DFT results

formula, system, theory, remark, shortest bond length Ir-Ir [Å], longest bond length Ir-Ir [Å], bond length Ir-Br (to the adsorbate) [Å]
(111) surface of iridium with 25% of its fcc hollows occupied by oxygen in a 2×2 superstructure, "surface Ir atom (bonded to 9 Ir, and to Br of the adsorbate; 1.2 Å below the adsorbate-free surface's top heavy atom; one of 2 alike) beside intact adsorbed SiBr4, coverage 0.98 × 10¹⁴ cm⁻²", r2SCAN+rVV10, "at best metastable, as a reacted form is lower", 2.69, 2.74, 2.51